Calculated properties

At the r²SCAN level, ZrTa3C4 (space group C2/m) (-1.6% uniaxial strain along [100]) shows a longest Zr bond length in the first coordination shell of 2.303 Å and an average Poisson strain of 0.414 %.

According to GGA-PBEsol, YAgCuGa (space group F-43m) has a wavenumber of the lowest-lying optical phonon at the Brillouin zone centre (negative if imaginary) of 95.82 cm^-1.